{"compound": "bismuth(III) oxybromide", "space_group": "Pnma", "method": "r2SCAN", "static relative permittivity": 25.1}
{"compound": "VReSi4 (100)", "space_group": "C2/m", "system": "film 3.9 angstroms in thickness", "method": "PET-OMat-S (machine-learned potential)", "surface energy σ [J m⁻²]": 2.22}
{"compound": "HfTiSiGe", "space_group": "Pm", "method": "PBEsol", "theoretical band gap Eg [eV]": 0.00}
{"compound": "beryllium telluride (110)", "space_group": "F-43m", "system": "film 13.9 angstroms in thickness", "method": "PBEsol", "ionisation energy [eV]": 5.22}
{"compound": "rock-salt indium mononitride (110)", "space_group": "Fm-3m", "system": "film 11.7 angstroms in thickness", "method": "PBE", "nearest-neighbor distance averaged over all atoms [angstrom]": 2.296, "vertical distance between the film's topmost and bottommost nuclei [angstrom]": 9.922, "smallest interatomic separation [angstrom]": 2.217}
{"compound": "Cd2ZnS3", "space_group": "P3m1", "system": "As_S (next to 4 Cd), 1 in every 12 substituted", "method": "r²SCANh", "theoretical electronic gap between occupied and empty levels [eV]": 0.000}
{"compound": "SnSiGe2", "space_group": "R3m", "system": "Ge_Si^{0} (site 1 of 2), 32-atom supercell", "method": "LDA", "mean outward relaxation of the nearest neighbours around the defect [angstrom]": 0.035, "displacement d_max of the most displaced host atom [angstrom]": 0.041}
{"compound": "HfZrTiN3", "space_group": "Imm2", "system": "C_N (site 1 of 3), 16.7% C doping", "method": "PBEsol", "near-Fermi-level density of states (DOS, window half-width ≈ 0.4 eV) [states/eV per atom]": 0.330}
{"compound": "ZrO2", "space_group": "P42/nmc", "system": "(100) surface, 9.1 Å film", "method": "WC", "E_vac − E_CBM [eV]": 2.17, "lab value": "ZrO2 (phase not stated): electron affinity 2.4 eV"}
{"compound": "ruthenium monoaluminide (001)", "space_group": "P213", "system": "film 7.1 angstroms in thickness", "method": "PBEsol", "near-Fermi-level density of states (DOS, window half-width ≈ 0.2 eV) [states/eV per atom]": 0.878}
{"compound": "AuBe5-type ZrNi5", "space_group": "F-43m", "system": "Y_Zr, 1 in every 4 substituted", "method": "PBE", "maximum site-projected spin moment [μB]": 0.329}
{"compound": "titanium monosulphide", "space_group": "P63/mmc", "system": "Pb_Ti, 1 in every 18 substituted", "method": "PBEsol", "near-Fermi-level density of states (DOS, window half-width ≈ 0.4 eV) [states/eV per atom]": 0.698}
{"compound": "titanium(IV) oxide", "system": "(100)-oriented slab, ≈12-Å-thick layer", "method": "PW91", "E_vac − E_CBM [eV]": 4.47}
{"compound": "sodium aluminum iodide", "space_group": "Pnma", "system": "V_I^{0} (site 1 of 3), 24-atom supercell, referenced to the pure elements", "method": "r2SCAN", "E_f [eV]": 2.85}
{"compound": "InGaAl2Se6", "space_group": "R3", "system": "In_i^{0}, 30-atom supercell", "method": "LDA", "theoretical electronic gap between occupied and empty levels [eV]": 0.000}
{"compound": "MgZnO2 (11-20)", "space_group": "P3m1", "system": "film 9.8 angstroms in thickness", "method": "HSE06@PBE", "theoretical band gap Eg [eV]": 3.86, "lab value": "Mg0.5Zn0.5O (alloy): band gap 4.5 eV (film, metastable solid solution)"}
{"compound": "Bi4Te3S3", "system": "sheet", "method": "PBEsol", "remark": "doubtful", "orientationally averaged effective hole mass (harmonic average) [m_0]": 0.277}
{"compound": "GeSb2Se2Te2", "space_group": "R3m", "method": "r2SCAN", "remark": "doubtful: it includes the strain energy of another functional's geometry", "enthalpy of formation [eV/atom]": -0.13}
{"compound": "Pt2Pd2Se4TeS3", "system": "sheet", "method": "MS2", "remark": "doubtful: it includes the strain energy of another functional's geometry", "E_mix (reference: PtPdSe2S2 and PtPdSe2Te2 sheets of the same type) [meV atom⁻¹]": 5.563}
{"compound": "GaAlN2", "space_group": "P3m1", "system": "P substituting for N (next to 3 Al and 1 Ga), 1 in 18", "method": "AM05", "remark": "doubtful: it includes the strain energy of another functional's geometry", "substitutional energy [eV]": 3.56}
{"compound": "SnSi3O8", "space_group": "C2", "method": "PBE+D3", "remark": "doubtful", "orientationally averaged effective hole mass (harmonic average) [m_0]": 4.088}
{"compound": "GaBP2", "space_group": "P3m1", "system": "Zn_Ga, 1 in every 9 substituted", "method": "PET-OMat-S (machine-learned potential)", "substitutional energy [eV]": 0.38}
{"compound": "Hf4S4Te3Se", "system": "atomically thin sheet", "method": "PBEsol", "enthalpy of formation [eV/atom]": -1.25}
{"compound": "AlInGa4P4As2", "space_group": "Cm", "method": "PET-MAD-S 1.6 (machine-learned potential)", "bulk elastic modulus [GPa]": 71}
{"compound": "Si4GeC3", "space_group": "P-43m", "system": "P_Ge, 1 in every 4 substituted", "method": "r2SCAN", "near-Fermi-level density of states (DOS, window half-width ≈ 0.4 eV) [states/eV per atom]": 0.040}
{"compound": "BiSbSeTe2", "space_group": "C2/m", "method": "PET-OMat-S+D3(BJ) (machine-learned potential)", "atomic volume [Å³/atom]": 30.8}
{"compound": "dicesium tin hexaiodide double perovskite", "system": "V_Cs^{0}, 36-atom supercell", "method": "PBE", "net μ_spin per cell [μB]": 0.902, "maximum site-projected spin moment [μB]": 0.026}
{"compound": "Ag5Hg", "space_group": "P3m1", "method": "PBEsol", "near-Fermi-level density of states (DOS, window half-width ≈ 0.4 eV) [states/eV per atom]": 0.274}
{"compound": "α′-CoFe", "method": "PBEsol", "maximum site-projected spin moment [μB]": 2.721, "lab value": "ordered moment 3.05 μB (ordered CsCl type, for Fe, approximate)"}
{"compound": "SnSeS", "space_group": "Imma", "method": "PBEsol", "enthalpy of formation [eV/atom]": -0.39}
{"compound": "TaW3Se4Te4", "space_group": "P3m1", "system": "Br_Te (site 2 of 4), 1 in every 12 substituted", "method": "LDA", "remark": "doubtful: it includes the strain energy of another functional's geometry", "substitutional energy [eV]": 0.36}
{"compound": "MgZn4S5", "space_group": "I-4", "method": "PBEsol", "C33 [GPa]": 98.62, "C44 [GPa]": 41.84, "Voigt-Reuss-Hill Poisson ratio ν_VRH": 0.324, "longitudinal acoustic velocity (polycrystalline average) [km/s]": 5.529, "transverse wave speed cT in a polycrystalline solid [km/s]": 2.824, "Debye temperature derived from elastic moduli [K]": 347.9}